Computed values

Formula & Space group & Case & Theory & Result & experimental value \\
\hline
AlVMoO$_7$ & Pnma & (100) surface plane & band alignment (HSE06, as a correction to r²SCAN) & conduction-band discontinuity ΔE$_C$ with respect to InP (HSE06 hybrid functional) -1.68 eV; HSE06 VBO for holes coming from InP 4.19 eV; lower of the electron and hole barriers from InP (HSE06, most stable facet) -1.68 eV & - \\
V$_5$Si$_4$ & Pnma & (031) surface plane & r2SCAN meta-GGA & E$_{vac}$ − E$_F$ 4.50 eV & - \\
SrGeN$_2$ & P2$_1$/c & (100) surface plane & r²SCAN+rVV10 & ionization potential (IP) 2.89 eV & - \\
InSe & Pnnm & - & HSE06 hybrid DFT & calculated bandgap 1.17 eV & InSe (phase not stated): band gap = 1.3 eV (300 K) \\